First-principles data

W4Se3STe4 (Cm) by HSE06+D3(BJ) => calculated energy band gap 1.23 eV
Bi2CaO4 (C2/m, #12) by TASK => calculated energy band gap 3.33 eV